Calculated properties

r²SCAN run on ScHfN (space group P-6m2), at 2.5 GPa finished: volume = 15.2 Å³/atom